[HISS + one-dimensional multiphonon theory with HSE06 coupling] rutile titanium dioxide (space group P4_2/mnm), Mo_Ti center, net magnetization 1 μB (q = +1), 2 μB (q = 0) (remark: depends on the cell's size; the host also self-traps holes; depends on where the coupling is taken; such values missed their lab check badly, and real capture can be far faster): direct non-radiative multiphonon capture cross-section for holes at 300 K, defect initially in charge state 0 = 2e-23 cm²
[harmonic transition-state theory on RPBE//rev-vdW-DF2] fragmentation of adsorbed SiF3CH3 into CH3 and SiF3 adspecies on Si-terminated Mo5Si3(110) (remark: the reactant is unbound in this method, so this means little): base-10 logarithm of the forward reaction rate constant in s⁻¹ at 200 °C = -11.8, base-10 logarithm of the forward reaction rate constant in s⁻¹ at 300 °C = -7.8, base-10 logarithm of the forward reaction rate constant in s⁻¹ at 400 °C = -5.0
[HSE06 on r²SCAN geometries] amorphous In-Zn oxide (In:Zn = 1:2), O atom (bonded to 1 In and 3 Zn; 2.54 Å from the defect) at interstitial H (charge -1; as H on metal; nearest metals In at 1.9 Å, Zn at 2.0 Å, In at 2.2 Å, In at 3.2 Å and In at 3.2 Å) (remark: such values missed their lab check; a learned potential made the glass; usually not the lowest form at this charge): ¹⁷O quadrupolar coupling constant C_Q = -3.01 MHz
[r²SCAN+rVV10] ZrO2 in the tetragonal P42/nmc phase with 9.38% lanthanum and 9.38% vanadium substitution on the cation sublattice, fully relaxed, single Zr26La3V3O64 SQS (remark: the tetragonal cell is distorted, and is tetragonal only on average): ECN(La) = 7.7, average first-shell bond length of La = 2.425 angstrom, ECN(Zr) = 6.4, average first-shell bond length of Zr = 2.142 angstrom, ECN(V) = 4.0, average first-shell bond length of V = 1.750 angstrom
[DFT-HSE06] sinoite (disilicon dinitride oxide), nearest-neighbor Al_Si–Al_Si pair, -1 charge state, S = 1/2, symmetry close to C1: total aluminum spin population = 0.00 electrons, total nitrogen spin population = 0.94 electrons, total oxygen spin population = 0.05 electrons, total silicon spin population = 0.01 electrons
[harmonic transition-state theory on RPBE//rev-vdW-DF2] Ta(CH3O)2(NH2)* + H* → Ta(CH3O)(NH2)* + CH3OH* on the N-terminated ε-TaN(10-11) surface (remark: probably too high; only an estimate, as no saddle converged): log10 of the forward reaction rate per site in s⁻¹ at unit coverages and 200 °C = -1.0, log10 of the forward reaction rate per site in s⁻¹ at unit coverages and 300 °C = 1.8, log10 of the forward reaction rate per site in s⁻¹ at unit coverages and 400 °C = 3.8, base-10 logarithm of the per-site reverse rate constant in s⁻¹ at 300 °C and unit coverages = 10.9
[PBE0-D3(BJ)/SMD//B3LYP-D4 with no outer waters and a literature proton hydration energy] aqueous half-reaction [TiOCl(H2O)4]⁺ + e⁻ ⇌ [TiCl(OH)2(H2O)3] (remark: the same calculation in ωB97M-V/SMD missed its lab check; the method's mean absolute error on like measurements is 0.38 V): standard potential E° vs. SHE = -0.26 V
[DFT-r2SCAN] non-crystalline In-Ga oxide of metal composition In:Ga = 1:2, Ga atom (bonded to 5 O; 3.33 Å from the defect) at interstitial H (charge -1; as H on metal; nearest metals Ga at 1.5 Å, Ga at 2.5 Å, Ga at 3.0 Å, Ga at 3.1 Å and Ga at 3.3 Å) (remark: not checked against measurements; a learned potential made the glass; usually not the lowest form at this charge; without the cell's charged background, about 0.2 eV higher per unit of positive charge; with the core hole its sign may differ): Ga 1s XPS binding energy shift (initial-state approximation) referenced to the mean of all Ga sites in the defect-free film = -0.06 eV, initial-state Ga 1s core-level binding energy shift relative to the same atom in the defect-free structure = 0.04 eV
[DFT-r2SCAN] Zn2SnO4 (P4122) with Hf on 6.25% of the Zn sites (1.5×10²¹ cm⁻³), periodic array of neutral dopants, site beside 6 O, at the undoped r2SCAN lattice, site symmetry 2, no spin-orbit coupling (remark: not checked against measurements; another form is close in energy, and other methods may prefer it): rigid-band EF − E_CBM of the pure host at equal electron concentration = 1.912 eV, Fermi-level density of states N(EF) for the same number of electrons in rigid host bands = 3.6e+21 per eV per cm³
[r²SCAN+rVV10//rev-vdW-DF2] CH2CCHCHCHCCH* → CHCCHCHCHCCH* + H* on Rh(100) (remark: not checked against measurements): energy of reaction with all species adsorbed separately = -0.47 eV
[HSE06 on r²SCAN geometries] amorphous InGaZnO_x (In/Ga/Zn molar ratio 2/1/2), O atom (bonded to 1 In and 2 Ga; 3.55 Å from the defect) at an O vacancy (charge +2; the missing O was bonded to 1 In, 1 Ga and 2 Zn; nearest metals Ga at 2.1 Å, Zn at 2.4 Å, In at 2.6 Å, Zn at 2.8 Å and In at 3.1 Å) (remark: such values missed their lab check; a learned potential made the glass; includes a lasting rearrangement of the glass): ¹⁷O quadrupolar coupling constant C_Q = 4.12 MHz
[RPBE//rev-vdW-DF2] reaction Ru(acac)2(CO)2* → Ru(acac)2(CO)* + CO* on Ru(0001) precovered with 5.0 CH3 per nm², 1.59 nm² cell, acac: acetylacetonate: ΔΔE_TS (covered − clean, each vs. gas phase) = 2.00 eV
[DFT-HSE06] alpha-alumina (space group R-3c), nearest-neighbor Zr_Al–La_Al pair, ground-state configuration in each charge state (remark: the supercell may bias an open shell's anisotropy; not checked against measurements): lowest principal value of the defect elastic dipole, q = -1, Fermi energy at the valence-band maximum (expansion positive) = 38.0 eV, intermediate principal component of the defect elastic dipole in charge state -1, Fermi energy at the valence-band maximum, positive for a defect that expands the host = 58.5 eV, largest principal value of the elastic dipole tensor in charge state -1 with the Fermi level at the VBM (positive for lattice expansion) = 68.2 eV
[LAK on r²SCAN geometries] Zn2SnO4 (P4122):Ti_Zn 6.25%, 1.5×10²¹ cm⁻³, ordered array of neutral impurities, 6 nearest-neighbor O, pure host's r2SCAN lattice, local symmetry 2, spin-orbit coupling neglected (remark: not checked against measurements; one dopant per cell can't show mixed charge states): free-electron-to-donor ratio n/ND = 1
[RPBE//r²SCAN+rVV10] Cl-for-OH exchanged Si(111) (5.2 per nm²) starting from one OH on every top Si, removal of one surface atom as SiCl2(g), simulation cell with a 1.15 nm² cross-section parallel to the surface (remark: not checked against measurements; an upper bound): E_removal (easiest site found, any ligands from the surface) = 4.24 eV
[r²SCAN-D4//ωB97X-D3(BJ)] protolytic cleavage of a ligand from ScBr3 by CH3CH(CH3)OH yielding Sc(CH3CH(CH3)O)Br2 and HBr in the gas phase (remark: the same calculation in ωB97M-V missed its lab check on transition metals' reaction enthalpies): reaction enthalpy ΔHr (298 K) = 6.1 kJ/mol